* layer of (001)-oriented m-HfO2 with an amorphous SiO2 underlayer, O atom (bonded to 1 Si at 1.60 Å and 2 Hf at 2.24 to 2.27 Å; 3.6 Å from the defect's centre; at the interface) at interstitial H (charge +1; 3.3 Å into the amorphous SiO2 from the interface) in a stack: r²SCAN ΔSCF on HSE06 geometries (remark: atoms' shifts narrowly missed their lab check; one small model of the interface) O 1s binding energy shift with respect to the average peak position within the monoclinic HfO2 without the defect 1.88 eV
* chlorinated monoclinic HfO2(-111) surface holding 6.9 bridging and 2.3 terminal Cl per nm², O atom (bonded to H and C; donating an H bond to Cl) of intact adsorbed HCOOH, adsorbate coverage of 0.76 per nm²: r²SCAN ΔSCF on r²SCAN+rVV10 geometries (remark: not checked against measurements) O 1s core-level shift with respect to the O atom bound to H and C in gaseous HCOOH -0.60 eV, O 1s initial-state CLS relative to the O bonded to H and C in the free HCOOH molecule 1.29 eV, final-state contribution to the O 1s core-level shift vs. gas-phase HCOOH O bonded to H and C -1.89 eV
* In-Ga-Zn oxide (amorphous, 10:1:1 metal atomic ratio), O atom (of those within 4 Å) whose 1s level changes most at an O vacancy holding one H (charge +1): r²SCAN ΔSCF (remark: not checked against measurements; a learned potential made the glass; without the cell's charged background, about 0.2 eV higher per unit of positive charge; some sites aren't minima in HSE06) mean O 1s core-level binding-energy shift over 21 sites (relative to the O mean in the defect-free film) 0.25 eV, ΔBE(O 1s) relative to the O mean in the defect-free film (min of 21 sites) -0.46 eV, highest O 1s core-level shift among 21 sites, relative to the mean O 1s binding energy of the defect-free film 0.87 eV, mean O 1s core-level binding-energy shift over the 7 sites bonded to 3 In (relative to the O mean in the defect-free film) -0.01 eV, mean O 1s core-level binding-energy shift over the 4 sites bonded to 4 In (relative to the O mean in the defect-free film) 0.20 eV
* In-Ga-Zn oxide (amorphous, 3:2:1 metal atomic ratio), O atom (of those within 4 Å) whose 1s level changes most at an O vacancy holding one H (charge -1; with two electrons trapped on metals): r²SCAN ΔSCF (remark: not checked against measurements; a learned potential made the glass; without the cell's charged background, about 0.2 eV higher per unit of positive charge; most sites may ionize in a larger cell; some sites include a lasting rearrangement of the glass; most sites are probably less stable than at charge +1) O 1s core-level binding energy shift relative to the O average in the defect-free film, averaged over the 3 sites bonded to 3 In and 1 Zn -0.20 eV, O 1s BE shift vs. the defect-free film's O mean (average of the 5 sites with 1 In, 1 Ga, and 1 Zn nearest neighbors) -0.42 eV
* monoclinic HfO2(001) sandwiched between Ti3AlC(001) electrodes, O atom (bonded to 1 Al at 1.90 Å and 2 Hf at 2.00 to 2.12 Å; 2.7 Å from the defect's centre; 1.9 Å into the monoclinic HfO2(001) from the electrode's outer plane) at a Ti vacancy (in the electrode's outer plane) in a stack: r²SCAN ΔSCF (remark: atoms' shifts narrowly missed their lab check; one small model of the interface; atoms move off their sites; the stack's own moments are left out; the shift's zero is unsure by a few tenths of an eV) oxygen 1s core-electron binding energy relative to its average between 3 and 5.5 Å from the metal in defect-free monoclinic HfO2(001) -0.44 eV
* HfO2-on-germanium system with (001) substrate orientation, O atom (bonded to 3 Hf at 2.06 to 2.19 Å; 3.7 Å from the defect's centre; 1.9 Å into the amorphous HfO2 from the interface) at a Ge dangling bond (backed by three Ge) (charge 0; spin moment 1 μB; 0.4 Å into the Ge from the interface) in a stack: PBEsol ΔSCF on HSE06 geometries (remark: atoms' shifts narrowly missed their lab check; one small model of the interface; the mean of any spin-split line; includes a wider rearrangement of the stack) O 1s CLS vs. mean BE inside defect-free a-HfO2 -0.67 eV
* non-crystalline ZrO2 layer over a non-crystalline Al2O3 underlayer, O atom (bonded to 3 Al at 1.81 to 1.83 Å; 2.4 Å from the defect's centre; 3.9 Å into the amorphous Al2O3 from the other interface) at an O vacancy (charge 0; 5.2 Å into the amorphous Al2O3 from the interface) in a stack: PBEsol ΔSCF on HSE06 geometries (remark: atoms' shifts narrowly missed their lab check; one small model of the interface) EB(O 1s, with defect) − EB(O 1s, same atom without defect) 0.20 eV, O 1s chemical shift due to initial-state effects, relative to the same atom in the defect-free system 0.41 eV, final-state contribution to the O 1s core-level shift relative to the same atom without the defect -0.21 eV
* α-cristobalite SiO2(101) with 4.9 single silanols per nm², O atom (in C4H12NO3Si; bonded to 2 O) of the adsorbed product of the step O-SiH2(NEt2)* + O3 → O-SiH(NEt2)(OOOH)* (earlier: SiH2(NEt2)2 binds at O-H and loses NEt2 as HNEt2), coverage 0.61 per nm²: r²SCAN ΔSCF on r²SCAN+rVV10 geometries (remark: not checked against measurements; the product may have lower forms; less sure, as electrons probably drifted into a level that the hole pulls down) O 1s CLS vs. O bonded to 2 O in gas-phase O3 -6.37 eV, screening (final-state) part of the O 1s binding-energy shift vs. O bonded to 2 O in O3(g) -2.30 eV
* amorphous InGaO_x (In/Ga = 1/5), O atom (neighbours Ga at 1.85 Å (which has 4 O), Ga at 1.87 Å (3 O), Ga at 1.92 Å (4 O); 2.62 Å from the defect) at an O vacancy holding two H (charge 0; as two H on metals; the missing O was bonded to 3 Ga; nearest metals Ga at 1.9 Å, Ga at 2.0 Å, Ga at 2.1 Å, Ga at 3.7 Å and Ga at 3.9 Å): HSE06 ΔSCF on r²SCAN geometries (remark: not checked against measurements; a learned potential made the glass) oxygen 1s core-level binding energy minus its mean value in the film without defects 0.57 eV
* a-Al2O3 on monolayer MoS2, O atom (bonded to 2 Al at 1.71 to 1.72 Å with an angle of 116°; 0.0 Å from the defect's centre; 1.1 Å into the amorphous Al2O3 from the interface) at an O dangling bond (backed by two Al) (charge -1; 1.1 Å into the amorphous Al2O3 from the interface) in a stack: PBEsol ΔSCF on HSE06+D3(BJ) geometries (remark: atoms' shifts narrowly missed their lab check; one small model of the interface; includes a wider rearrangement of the stack; not converged with the cell's size) O 1s CLS vs. mean BE inside defect-free a-Al2O3 -2.05 eV, O 1s initial-state shift with respect to the average binding energy in the interior of the amorphous Al2O3 without the defect -1.60 eV
* SiO2-on-silicon system with (001) substrate orientation, added O atom (bonded to 1 H at 0.96 Å and 1 Si at 1.62 Å with an angle of 118°; 2.7 Å into the amorphous SiO2 from the interface) at a Si dangling bond (backed by three O) with added OH (charge 0; 2.6 Å into the amorphous SiO2 from the interface) in a stack: r²SCAN ΔSCF on HSE06 geometries (remark: atoms' shifts narrowly missed their lab check; one small model of the interface) O 1s CLS vs. mean BE inside defect-free a-SiO2 0.27 eV
* amorphous In-Zn oxide (In:Zn = 1:3), O atom (neighbours Zn at 1.91 Å (which has 3 O), In at 2.11 Å (6 O), Zn at 2.13 Å (4 O), Zn at 2.18 Å (4 O); 2.73 Å from the defect) at an O vacancy (charge +2; the missing O was bonded to 4 Zn; nearest metals Zn at 1.5 Å, Zn at 1.9 Å, Zn at 2.8 Å, Zn at 2.9 Å and Zn at 3.0 Å): r²SCAN ΔSCF (remark: not checked against measurements; a learned potential made the glass; includes a lasting rearrangement of the glass; without the cell's charged background, about 0.2 eV higher per unit of positive charge) oxygen 1s core-level binding energy minus its mean value in the film without defects 0.51 eV
* 4H-SiC (P63mc), Cl on C's site next to interstitial O, 4H polytype, charge -1, on the C site with 4 Si at 1.89 Å, atom: O with 3 Si at 1.69 to 1.95 Å, part of the defect: r²SCAN ΔSCF (remark: such values missed their lab check) O 1s XPS chemical shift vs. O on the C site (q = +2) -3.83 eV, initial-state term of ΔEB(O 1s) (reference: O on the C site, defect charge +2) -4.54 eV, final-state relaxation contribution to the O 1s BE shift (reference: O on the C sublattice at charge +2) 0.71 eV
* In-Ga-Zn oxide (amorphous, 1:1:4 metal atomic ratio), O atom (neighbours Zn at 1.94 Å (which has 4 O), Ga at 1.99 Å (4 O), Zn at 2.09 Å (4 O), In at 2.16 Å (5 O); 2.35 Å from the defect) at an O vacancy holding one H (charge +1; as H on metal; the missing O was bonded to 2 Ga and 2 Zn; nearest metals Ga at 1.8 Å, Ga at 1.9 Å, Zn at 2.5 Å, Zn at 2.7 Å and Zn at 3.3 Å): HSE06 ΔSCF on r²SCAN geometries (remark: not checked against measurements; a learned potential made the glass; includes a lasting rearrangement of the glass; without the cell's charged background, about 0.2 eV higher per unit of positive charge) oxygen 1s core-level binding energy minus its mean value in the film without defects 0.45 eV
* amorphous Al2O3 on β-Ga2O3(-201), O atom (bonded to 3 Al at 1.75 to 1.99 Å; 2.7 Å from the defect's centre; 1.3 Å into the amorphous Al2O3 from the interface) at an O vacancy with added H (charge +1; 0.9 Å into the amorphous Al2O3 from the interface) in a stack: r²SCAN ΔSCF on HSE06 geometries (remark: atoms' shifts narrowly missed their lab check; one small model of the interface; the glass has partly ordered) EB(O 1s, with defect) − EB(O 1s, same atom without defect) 0.54 eV
* amorphous In-Ga-Zn oxide (In:Ga:Zn = 1:4:1), O atom (neighbours Ga at 1.84 Å (which has 4 O), Ga at 1.89 Å (5 O), Ga at 2.22 Å (5 O); 3.43 Å from the defect) at an O vacancy (charge 0; the missing O was bonded to 3 Ga; nearest metals Ga at 1.5 Å, Ga at 1.6 Å, Ga at 2.6 Å, Ga at 3.5 Å and Zn at 3.5 Å): HSE06 ΔSCF on r²SCAN geometries (remark: not checked against measurements; a learned potential made the glass) oxygen 1s core-level binding energy minus its mean value in the film without defects -0.52 eV
* uncovered (111) face of platinum, O atom (in C5MoO5; bonded to C and Mo) of reacted Mo(CO)6 (split into C5MoO5 (on Pt) and CO (on Pt)), adsorbate coverage of 0.94 per nm²: r²SCAN ΔSCF on r²SCAN+rVV10 geometries (remark: not checked against measurements; other products may be lower) core-level shift (CLS) of O 1s, after addition of the surface's pre-adsorption work function, with respect to O bound to C in the free hexacarbonylmolybdenum(0) molecule -3.18 eV, initial-state part of the O 1s shift (relative to O bonded to C in gaseous hexacarbonylmolybdenum, after adding the adsorbate-free surface's work function) -0.39 eV, final-state (screening) part of the O 1s shift (relative to O bonded to C in gaseous hexacarbonylmolybdenum, after adding the adsorbate-free surface's work function) -2.79 eV
* rhombohedral LaAlO3 (R-3c), Sr on La's site, charge -1, atom: O with 2 Al at 1.89 Å, 1 Sr at 2.58 Å and 3 La at 2.66 to 2.78 Å, 2.6 Å from the defect: PBEsol ΔSCF on r²SCAN geometries (remark: such values missed their lab check) O 1s core-electron binding energy shift (ΔCEBE) relative to the pristine lattice -0.21 eV
* In-Ga-Zn oxide (amorphous, 2:3:1 metal atomic ratio), O atom (neighbours Ga at 1.88 Å (which has 4 O), In at 2.13 Å (5 O), In at 2.17 Å (6 O); 2.78 Å from the defect) at an O vacancy (charge +2; the missing O was bonded to 2 In, 1 Ga and 1 Zn; nearest metals In at 2.0 Å, Zn at 2.0 Å, In at 2.4 Å, Ga at 2.6 Å and Ga at 3.6 Å): r²SCAN ΔSCF (remark: not checked against measurements; a learned potential made the glass; without the cell's charged background, about 0.2 eV higher per unit of positive charge) oxygen 1s core-level binding energy minus its mean value in the film without defects -0.26 eV
* HfO2/SiO2 gate stack on Si0.5Ge0.5(001) biaxially strained to Si, O atom (bonded to 2 Si at 1.61 to 1.64 Å with an angle of 124°; 2.4 Å into the amorphous SiO2 from the SiO2/HfO2 interface nearest the channel's lower face) in a stack: HSE06 ΔSCF (remark: atoms' shifts narrowly missed their lab check; one small model of the interface; the alloy is an ordered stand-in) O 1s XPS chemical shift referenced to the mean line in the interior of the amorphous SiO2 above the channel -0.28 eV
* amorphous phase of InGaZnO4 (3 K/ps quench), random atom, defects: none: r²SCAN ΔSCF (remark: not checked against measurements; a learned potential made the glass) mean O 1s core-level binding-energy shift over 64 sites (relative to the O mean in the defect-free film) 0.01 eV, ΔBE(O 1s) relative to the O mean in the defect-free film (min of 64 sites) -0.83 eV, highest O 1s core-level shift among 64 sites, relative to the mean O 1s binding energy of the defect-free film 0.97 eV, O 1s XPS BE shift variability between sites (1 SD, n = 64) 0.42 eV, O 1s core-level binding energy shift relative to the O average in the defect-free film, averaged over the 8 sites bonded to 2 Ga and 1 Zn 0.26 eV
* amorphous InGaO_x (In/Ga = 3/1), hydroxyl's O at an O vacancy holding two H (charge +2): LAK ΔSCF on r²SCAN geometries (remark: a learned potential made the glass; without the cell's charged background, about 0.2 eV higher per unit of positive charge; some sites include a lasting rearrangement of the glass) mean O 1s core-level binding-energy shift over 8 sites (relative to the O mean in the defect-free film) 1.82 eV, ΔBE(O 1s) relative to the O mean in the defect-free film (min of 8 sites) 1.26 eV, highest O 1s core-level shift among 8 sites, relative to the mean O 1s binding energy of the defect-free film 2.56 eV, O 1s core-level binding energy shift relative to the O average in the defect-free film, averaged over the 4 sites bonded to 2 In and 1 Ga 1.92 eV, mean O 1s core-level binding-energy shift over the 3 sites bonded to 3 In (relative to the O mean in the defect-free film) 1.68 eV
* cubic scandium(III) oxide (Ia-3), pair made of an O-site vacancy and an Al dopant on a Sc site, charge +2, on the Sc site with 6 O at 2.08 to 2.16 Å, atom: O with 1 Al at 1.92 Å and 3 Sc at 2.07 to 2.27 Å, 1.9 Å from the defect: PBEsol ΔSCF on r²SCAN geometries (remark: such values missed their lab check) O 1s core-electron binding energy shift (ΔCEBE) relative to the pristine lattice 0.68 eV
* amorphous InGaO_x (In/Ga = 1/2), O atom (neighbours Ga at 1.84 Å (which has 5 O), Ga at 1.90 Å (5 O), In at 2.12 Å (6 O)), melt-quench model no. 4, without defects: r²SCAN ΔSCF (remark: not checked against measurements; a learned potential made the glass) oxygen 1s core-level binding energy minus its mean value in the film without defects -0.26 eV
* In-Ga-Zn oxide (amorphous, 1:3:2 metal atomic ratio), O atom (neighbours Ga at 1.93 Å (which has 4 O), Zn at 2.02 Å (4 O), Zn at 2.02 Å (4 O), In at 2.11 Å (4 O); 3.98 Å from the defect) at an O vacancy (charge 0; the missing O was bonded to 1 In, 2 Ga and 1 Zn; nearest metals In at 1.6 Å, Ga at 2.0 Å, Zn at 2.1 Å, Ga at 2.2 Å and Zn at 3.6 Å): r²SCAN ΔSCF (remark: not checked against measurements; a learned potential made the glass) oxygen 1s core-level binding energy minus its mean value in the film without defects 0.27 eV
* In-Ga-Zn oxide (amorphous, 2:1:1 metal atomic ratio), O atom (neighbours In at 2.05 Å (which has 5 O), In at 2.09 Å (6 O), In at 2.29 Å (4 O); 2.26 Å from the defect) at an O vacancy with one H 3.4 Å away (charge -1; as H on metal; the missing O was bonded to 3 In and 1 Zn; the metals nearest to the vacant site are Ga at 1.6 Å, In at 1.7 Å, In at 2.4 Å, Zn at 3.0 Å and In at 3.6 Å): HSE06 ΔSCF on r²SCAN geometries (remark: not checked against measurements; a learned potential made the glass; metals trap two of the electrons, and in HSE06 such forms are almost never as stable as charge +1; without the cell's charged background, about 0.2 eV higher per unit of positive charge) oxygen 1s core-level binding energy minus its mean value in the film without defects -1.02 eV
* In-Ga-Zn oxide (amorphous, 2:1:3 metal atomic ratio), O atom (neighbours Zn at 1.94 Å (which has 4 O), Zn at 1.97 Å (4 O), In at 2.08 Å (5 O), Zn at 2.47 Å (5 O); 3.86 Å from the defect) at an O vacancy (charge +2; the missing O was bonded to 1 In and 3 Zn; nearest metals Zn at 1.9 Å, Zn at 2.1 Å, In at 2.5 Å, Zn at 2.6 Å and Zn at 3.1 Å): HSE06 ΔSCF on r²SCAN geometries (remark: not checked against measurements; a learned potential made the glass; without the cell's charged background, about 0.2 eV higher per unit of positive charge) oxygen 1s core-level binding energy minus its mean value in the film without defects -0.60 eV
* α-aluminium oxide, pair made of a Hf dopant on an Al site and a Ge dopant on an Al site, charge 0, atom: O with 2 Al at 1.78 to 1.79 Å and 1 Hf at 2.04 Å, 2.0 Å from the defect: HSE06 ΔSCF on r²SCAN geometries (remark: such values missed their lab check) O 1s core-electron binding energy shift (ΔCEBE) relative to the pristine lattice -0.95 eV
* amorphous InZnO_x (In/Zn = 1/5), O atom (neighbours Zn at 1.98 Å (which has 4 O), Zn at 2.05 Å (4 O), Zn at 2.05 Å (4 O), In at 2.22 Å (5 O); 2.46 Å from the defect) at an O vacancy (charge +2; the missing O was bonded to 1 In and 3 Zn; nearest metals Zn at 2.2 Å, In at 2.3 Å, Zn at 2.3 Å, Zn at 2.5 Å and Zn at 3.3 Å): HSE06 ΔSCF on r²SCAN geometries (remark: not checked against measurements; a learned potential made the glass; without the cell's charged background, about 0.2 eV higher per unit of positive charge) oxygen 1s core-level binding energy minus its mean value in the film without defects 0.38 eV
* HfO2/SiO2 gate stack on Si0.75Ge0.25(001) biaxially strained to Si, O atom (bonded to 2 Si at 1.62 Å with an angle of 147°; 3.4 Å from the defect's centre; 2.5 Å into the amorphous SiO2 from the Si0.75Ge0.25/SiO2 interface at the channel's upper face) at a Si dangling bond (backed by one Ge, one O and one Si) with added CH3 (charge 0; 0.2 Å into the amorphous SiO2 from the Si0.75Ge0.25/SiO2 interface at the channel's upper face) in a stack: PBEsol ΔSCF on HSE06 geometries (remark: atoms' shifts narrowly missed their lab check; one small model of the interface; the alloy is an ordered stand-in) EB(O 1s, with defect) − EB(O 1s, same atom without defect) 0.01 eV, O 1s chemical shift due to initial-state effects, relative to the same atom in the defect-free system 0.08 eV, final-state contribution to the O 1s core-level shift relative to the same atom without the defect -0.07 eV
* hydroxylated bixbyite Y2O3(111) surface with 3.1 bridging OH groups per nm², O atom (in C2F3O2; bonded to C, and to 2 Y of the surface) of the adsorbed product of the step OH* + CF3COOH → O2CCF3* + H2O, adsorbate coverage of 0.52 per nm²: r²SCAN ΔSCF on r²SCAN+rVV10 geometries (remark: not checked against measurements; the product may have lower forms) EB(O 1s) − EB(O 1s, O bonded to C in CF3COOH gas) -2.83 eV, ΔBE_initial(O 1s) vs. O bonded to C in CF3COOH(g) -0.95 eV, final-state relaxation contribution to the O 1s chemical shift from oxygen bonded to carbon in the free CF3COOH molecule -1.88 eV
* amorphous InZnO_x (In/Zn = 1/1), O atom (neighbours Zn at 1.93 Å (which has 4 O), Zn at 1.95 Å (4 O), Zn at 2.17 Å (4 O), In at 2.20 Å (5 O); 2.61 Å from the defect) at an O vacancy (charge +2; the missing O was bonded to 1 In and 3 Zn; nearest metals In at 1.9 Å, Zn at 2.2 Å, Zn at 2.6 Å, Zn at 3.0 Å and Zn at 3.3 Å): HSE06 ΔSCF on r²SCAN geometries (remark: not checked against measurements; a learned potential made the glass; includes a lasting rearrangement of the glass; without the cell's charged background, about 0.2 eV higher per unit of positive charge) oxygen 1s core-level binding energy minus its mean value in the film without defects 0.17 eV